## substitutional chlorine impurity (Cl_O) in an amorphous oxide of In and Ga in the atomic ratio 1:1, mean value over the sites
HISS results
remark: a learned potential made the glass; not checked against measurements; the sites that gave a value needn't be typical
ΔE_rxn of O vacancy filling (½Cl2 reference, charge 0 → +1, EF = EC, negative when favored): -1.84 eV

## substitutional fluorine impurity (F_O) in an amorphous oxide of Ga and Zn in the atomic ratio 2:1, on a threefold-coordinated O site with Ga neighbors at 1.86, 1.92 and 2.02 Å in the pristine host
HISS results
remark: a learned potential made the glass; not checked against measurements; one site in one model
ΔE_rxn of O vacancy filling (½F2 reference, charge 0 → +1, EF = EC, negative when favored): -4.42 eV
ΔE_rxn of O vacancy filling (½F2 reference, charge +2 → +1, EF = EC, negative when favored): -5.46 eV

## substitutional fluorine impurity (F_O) in an amorphous oxide of In and Zn in the atomic ratio 1:3, site: O, original first shell: 3 Zn at 1.93/2.02/2.03 Å + 1 In at 2.11 Å
HISS results
remark: a learned potential made the glass; not checked against measurements; one site in one model
ΔE_rxn of O vacancy filling (½F2 reference, charge 0 → +1, EF = EC, negative when favored): -4.22 eV
ΔE_rxn of O vacancy filling (½F2 reference, charge +2 → +1, EF = EC, negative when favored): -5.22 eV

## N_O in a-Ga2O3, on a threefold-coordinated O site with Ga neighbors at 1.81, 1.87 and 1.92 Å in the pristine host
HISS results
remark: a learned potential made the glass; not checked against measurements, and a related check on crystals missed; one site in one model
ΔE_rxn of O vacancy filling (½N2 reference, charge 0 → -1, EF = EC, negative when favored): -1.71 eV
ΔE_rxn of O vacancy filling (½N2 reference, charge +2 → -1, EF = EC, negative when favored): -3.42 eV